Computed values

When Pt2Cu5Ni (space group I4/mmm) is calculated with PBEsol+SOC (remark: doubtful: it includes the strain energy of another functional's geometry), the energy of mixing ΔE_mix (reference states: PtNi3 and PtCu3, both in space group Pm-3m) is 21.04 meV/atom.